Simulation summary

D023 zirconium trialuminide (#139), (100) surface on top, [010] current flow, single-crystal, purely diffuse surfaces, Strukturbericht D0_23 | r2SCAN + a Boltzmann size-effect model (remark: not checked against measurements; its bulk resistivity comes from a calculation that missed its lab check) | square-wire resistivity at 295 K and 5 nm linewidth 40.0 uOhm cm | square-wire resistivity at 295 K and 10 nm linewidth 24.1 uOhm cm | square-wire resistivity at 295 K and 20 nm linewidth 16.0 uOhm cm
Cu₂Al₃ (#164), (10-10)-oriented single crystal, current direction [-12-10], completely diffuse boundary scattering at the surfaces | r2SCAN + a Boltzmann size-effect model (remark: not checked against measurements; its bulk resistivity comes from a calculation that missed its lab check) | square-wire resistivity at 295 K and 5 nm linewidth 35.4 uOhm cm | square-wire resistivity at 295 K and 10 nm linewidth 20.7 uOhm cm | square-wire resistivity at 295 K and 20 nm linewidth 13.2 uOhm cm
D022 VNi3 (I4/mmm), averaged over orientations, single crystal with fully diffuse surfaces | r2SCAN + a Boltzmann size-effect model (remark: not checked against measurements; its bulk resistivity comes from a calculation that missed its lab check) | square-wire resistivity at 295 K and 5 nm linewidth 37.8 uOhm cm | square-wire resistivity at 295 K and 10 nm linewidth 25.4 uOhm cm | square-wire resistivity at 295 K and 20 nm linewidth 19.2 uOhm cm | square-wire resistivity at 295 K and 50 nm linewidth 15.5 uOhm cm
ZrIr (#63), (100) single crystal, in-plane transport perpendicular to [001], fully diffuse surface scattering (p = 0) | r2SCAN + a Boltzmann size-effect model (remark: not checked against measurements; its bulk resistivity comes from a calculation that missed its lab check) | square-wire resistivity at 295 K and 5 nm linewidth 159 uOhm cm | square-wire resistivity at 295 K and 10 nm linewidth 101 uOhm cm | square-wire resistivity at 295 K and 20 nm linewidth 71.3 uOhm cm
stage-1 LiC₆, (10-11) single crystal, in-plane transport perpendicular to [-12-10], fully diffuse surface scattering (p = 0) | r2SCAN + a Boltzmann size-effect model (remark: not checked against measurements; its bulk resistivity comes from a calculation that missed its lab check) | square-wire resistivity at 295 K and 5 nm linewidth 72.5 uOhm cm | square-wire resistivity at 295 K and 10 nm linewidth 41.0 uOhm cm | square-wire resistivity at 295 K and 20 nm linewidth 24.9 uOhm cm
body-centered cubic niobium, (110) single crystal, in-plane transport perpendicular to [1-11], fully diffuse surface scattering (p = 0) | r2SCAN + a Boltzmann size-effect model (remark: not checked against measurements; the phonons aren't converged) | square-wire resistivity at 295 K and 5 nm linewidth 27.1 uOhm cm | square-wire resistivity at 295 K and 10 nm linewidth 23.2 uOhm cm | square-wire resistivity at 295 K and 20 nm linewidth 21.3 uOhm cm
L12 MgAg3 (Pm-3m), averaged over orientations, single crystal with fully diffuse surfaces | PBEsol + a Boltzmann size-effect model (remark: not checked against measurements; its bulk resistivity comes from a calculation that missed its lab check) | square-wire resistivity at 295 K and 5 nm linewidth 20.0 uOhm cm | square-wire resistivity at 295 K and 10 nm linewidth 11.5 uOhm cm | square-wire resistivity at 295 K and 20 nm linewidth 7.16 uOhm cm | square-wire resistivity at 295 K and 50 nm linewidth 4.55 uOhm cm
CrB-type niobium monoboride, Fuchs–Sondheimer p = 0, no grain-boundary scattering, averaged over orientations | PBEsol + a Boltzmann size-effect model (remark: not checked against measurements; its bulk resistivity comes from a calculation that missed its lab check) | square-wire resistivity at 295 K and 5 nm linewidth 37.4 uOhm cm | square-wire resistivity at 295 K and 10 nm linewidth 23.3 uOhm cm | square-wire resistivity at 295 K and 20 nm linewidth 16.0 uOhm cm | square-wire resistivity at 295 K and 50 nm linewidth 11.6 uOhm cm
fcc iridium, (111) single crystal, in-plane transport perpendicular to [10-1], fully diffuse surface scattering (p = 0) | r2SCAN + a Boltzmann size-effect model (remark: not checked against measurements) | square-wire resistivity at 295 K and 5 nm linewidth 12.1 uOhm cm | square-wire resistivity at 295 K and 10 nm linewidth 8.20 uOhm cm | square-wire resistivity at 295 K and 20 nm linewidth 6.31 uOhm cm
Ti₂PbC MAX phase, (10-11)-oriented single crystal, current direction [-12-10], completely diffuse boundary scattering at the surfaces | r2SCAN + a Boltzmann size-effect model (remark: not checked against measurements; its bulk resistivity comes from a calculation that missed its lab check) | square-wire resistivity at 295 K and 5 nm linewidth 29.6 uOhm cm | square-wire resistivity at 295 K and 10 nm linewidth 21.9 uOhm cm | square-wire resistivity at 295 K and 20 nm linewidth 18.1 uOhm cm
CuAl2-type AgIn₂, (110)-oriented single crystal, current direction [1-11], completely diffuse boundary scattering at the surfaces | r2SCAN + a Boltzmann size-effect model (remark: not checked against measurements; its bulk resistivity comes from a calculation that missed its lab check) | square-wire resistivity at 295 K and 5 nm linewidth 27.0 uOhm cm | square-wire resistivity at 295 K and 10 nm linewidth 20.0 uOhm cm | square-wire resistivity at 295 K and 20 nm linewidth 16.4 uOhm cm
NiAs-type CuSn, (0001) single crystal, in-plane transport perpendicular to [11-20], fully diffuse surface scattering (p = 0) | r2SCAN + a Boltzmann size-effect model (remark: not checked against measurements; its bulk resistivity comes from a calculation that missed its lab check) | square-wire resistivity at 295 K and 5 nm linewidth 23.7 uOhm cm | square-wire resistivity at 295 K and 10 nm linewidth 14.5 uOhm cm | square-wire resistivity at 295 K and 20 nm linewidth 9.86 uOhm cm